Simulation summary

rev-vdW-DF2 gives substitutional Ir at the Si site 3.3 Å below the Ni/Si-terminated NiSi(010) surface (axes b < a < c) a height of Ir relative to the top atomic plane of the clean surface of -2.94 Å, an off-centre displacement of the iridium atom of 0.66 Å, a shortest Ir–Si distance of 2.39 Å, a shortest Ir–Ni distance of 2.55 Å, an Ir Bader charge of -0.89 e and a Δr_max (host atoms) of 0.96 Å.